1. SrCaCr2O8 in I-4m2, neutral Cr vacancy (site 2 of 2), 36-atom cell, from the pure elements: GGA-PBEsol energy of formation 15.33 eV
2. monoclinic Cd5 Se8 Zn3 in #8: GGA-PBEsol calculated largest eigenvalue gap in the neighborhood of the Fermi level 0.620 eV, calculated energy separation between the highest filled and lowest empty states 0.620 eV